Simulation summary

MnFeCo₂Ni₄ [P4mm, No. 99], gold-for-nickel substitution (next to 4 Co, 4 Fe and 4 Ni), 1 in 16 by r2SCAN+rVV10 (remark: doubtful: it includes the strain energy of another functional's geometry) => substitution energy 0.68 eV
Ba3SrTa2O9 [P-3m1], S substituting for O (6-fold site), 1 in 27 by DFT-LDA (remark: doubtful: it includes the strain energy of another functional's geometry) => substitution energy 3.11 eV
TiMo₃STe₇ [Pm, No. 6], bromine-for-tellurium substitution (site 1 of 7), 1 in 14 by DFT-LDA => substitution energy -0.36 eV
InGa₅AlSb₇ [Cm, No. 8], germanium-for-antimony substitution (site 4 of 7), 1 in 21 by r2SCAN+SOC (remark: doubtful: it includes the strain energy of another functional's geometry) => substitution energy 0.56 eV
CsKSiH6 [F-43m], Sb substituting for Si, 1 in 8 by r²SCAN => substitution energy 3.31 eV
D019 Fe3Ga [P63/mmc], Co substituting for Fe, 1 in 18 by optPBE-vdW (remark: doubtful: it includes the strain energy of another functional's geometry) => substitution energy -0.05 eV
Sc₈C₃NS₃ [R-3m, No. 166], hafnium-for-scandium substitution (6-fold site), 1 in 16 by MS1 (remark: doubtful: it includes the strain energy of another functional's geometry) => substitution energy 0.11 eV
Ba₂CaSnSe₄ [P2/m, No. 10], bismuth-for-tin substitution, 1 in 4 by MACE-MPA-0 (machine-learned potential) => substitution energy 0.41 eV
La₂Cu₂Ga [C2/m, No. 12], zinc-for-copper substitution, 1 in 14 by r²SCAN => substitution energy -0.18 eV
Ta7WC4 [Pm], V substituting for Ta (site 5 of 7), 1 in 14 by GGA-PBEsol => substitution energy 0.39 eV
Pd5AgSi [P4/mmm], Pb substituting for Ag, 1 in 4 by r²SCAN => substitution energy -1.07 eV
In2Al5P3As4 [R3m], Sn substituting for P (next to 4 Al), 1 in 9 by AM05 (remark: doubtful: it includes the strain energy of another functional's geometry) => substitution energy 2.43 eV
CaRhAl₅ [P4/mmm, No. 123], gallium-for-aluminum substitution (12-fold site), 1 in 20 by GGA-PBEsol => substitution energy -0.22 eV
BeP₂ [C2/c, No. 15], aluminum-for-beryllium substitution (site 1 of 2), 1 in 8 by MACE-MPA-0 (machine-learned potential) => substitution energy 0.34 eV
SrFe₂PAs [I4mm, No. 107], tin-for-arsenic substitution, 1 in 5 by GGA-PBEsol => substitution energy 1.66 eV
Sc₃In₃AlN₇ [R3m, No. 160], titanium-for-scandium substitution (site 1 of 3), 1 in 9 by vdW-DF3-opt2 (remark: doubtful: it includes the strain energy of another functional's geometry) => substitution energy 0.86 eV
Co5Si3 [P63/mcm], Fe substituting for Co (8-fold site), 1 in 20 by PET-OMat-S (machine-learned potential) => substitution energy 0.20 eV
CaLaGaSi [Amm2, No. 38], tin-for-silicon substitution, 1 in 7 by r²SCAN => substitution energy -0.10 eV
A15-type V₃Ge, silicon-for-vanadium substitution, 1 in 24 by r2SCAN+SOC => substitution energy 0.07 eV
MoPt₆Pd [P4/mmm, No. 123], copper-for-platinum substitution (next to 4 Pd and 8 Pt), 1 in 24 by r²SCAN => substitution energy 0.15 eV
BaCaRh₂Ge₂ [P4mm, No. 99], silicon-for-germanium substitution (site 2 of 2), 1 in 8 by MACE-MPA-0 (machine-learned potential) => substitution energy -0.27 eV
Ta₂PdS₆ [C2/m, No. 12], germanium-for-sulfur substitution (site 3 of 3), 1 in 18 by HSE06+D3(BJ) => substitution energy 2.84 eV
MgCd₃S₃Se [P1, No. 1], bismuth-for-cadmium substitution (next to 3 S and 1 Se), 1 in 12 by MACE-MPA-0 (machine-learned potential) => substitution energy 1.62 eV
ζ-Cu₁₀Sn₃ [P6₃/m, No. 176], gold-for-copper substitution (site 1 of 4), 1 in 20 by GGA-PBEsol => substitution energy -0.14 eV
Sc2RuZn4 [P4/nmm], Zr substituting for Sc (10-fold site), 1 in 8 by vdW-DF2 => substitution energy 0.41 eV
Mg₃Cd₂HgS₆ [Cm, No. 8], gold-for-cadmium substitution (site 2 of 2), 1 in 6 by PET-OMat-S+D3(BJ) (machine-learned potential) => substitution energy 2.07 eV
Rb₂NbSeCl₅ [I4mm, No. 107], tungsten-for-niobium substitution, 1 in 4 by GGA-PBEsol => substitution energy 2.28 eV
Cs₄KCuO₂Se [P4/mmm, No. 123], bromine-for-selenium substitution, 1 in 4 by SevenNet-0 (machine-learned potential) => substitution energy -1.09 eV
HfIrPtNi [Pmmm], Ga substituting for Pt, 1 in 8 by optPBE-vdW (remark: doubtful: it includes the strain energy of another functional's geometry) => substitution energy 0.32 eV
Mg₃HgZn₂Te₆ [P3m1, No. 156], thallium-for-mercury substitution, 1 in 4 by PBEsol+D3(BJ) (remark: doubtful: it includes the strain energy of another functional's geometry) => substitution energy 0.56 eV
wolframite-type NiMoO₄, iridium-for-nickel substitution, 1 in 4 by GGA-PBEsol (remark: not the ground state) => substitution energy 0.87 eV
NiB₄ [R-3m, No. 166], phosphorus-for-boron substitution (7-fold site), 1 in 52 by SevenNet-l3i5 (machine-learned potential) => substitution energy -0.52 eV